* arsenic pentasulfide (space group C2/m, #12): rev-vdW-DF2 average S-site bond length (first coordination sphere) 2.378 Å
* Ta2S8ICl (space group C2, #5): rev-vdW-DF2 average S-site bond length (first coordination sphere) 2.474 Å
* Nb2BiS6 (space group C2/m): r2SCAN average S-site bond length (first coordination sphere) 2.424 Å
* C5FeS5 (space group C2/c, #15): r2SCAN+rVV10 average S-site bond length (first coordination sphere) 1.543 Å
* Ba3TaS6 (barium tantalum sulfide) (space group C2/m, #12): r2SCAN average S-site bond length (first coordination sphere) 2.443 Å
* Nb2MoS8 (niobium molybdenum sulfide) (space group C2/m, #12): r2SCAN average S-site bond length (first coordination sphere) 2.410 Å
* C8H10S4 (space group P21, #4): HSE06+D3 average S-site bond length (first coordination sphere) 1.765 Å
* Mg8TiSi3S16 (space group Pm, #6): r2SCAN average S-site bond length (first coordination sphere) 2.350 Å
* NaHS (space group P21/m): PBEsol average S-site bond length (first coordination sphere) 1.364 Å
* ZnWS4 (space group P2/c): PBEsol average S-site bond length (first coordination sphere) 2.369 Å
* Sr2Ge3S8 (space group C2/m, #12): HSE06 average S-site bond length (first coordination sphere) 2.412 Å
* C7H6N2S8 (space group C2, #5): r2SCAN+D3(BJ) average S-site bond length (first coordination sphere) 1.552 Å
* potassium pentasulfide (space group C2/m, #12): r2SCAN average S-site bond length (first coordination sphere) 2.548 Å
* C2H5N3S3 (space group Cc, #9): HSE06+D3 average S-site bond length (first coordination sphere) 1.555 Å
* Ba2BiSb3S8 (space group Cm, #8): r2SCAN+D3(BJ) average S-site bond length (first coordination sphere) 2.617 Å
* YNbS4 (space group C2/c): r2SCAN average S-site bond length (first coordination sphere) 2.398 Å